First-principles data

| compound | symmetry | functional | remark | mixing energy relative to BaNb4O6 and BaTa4O6 in the P4/mmm structure [meV atom⁻¹] |
|---|---|---|---|---|
| barium tantalum niobium oxide BaTa3NbO6 | Pmmm, no. 47 | TM | doubtful: it includes the strain energy of another functional's geometry | -3.297 |
| ordered BaTa2.5Nb1.5O6 | Fmmm, no. 69 | vdW-DF-C09 | doubtful: it includes the strain energy of another functional's geometry | -8.709 |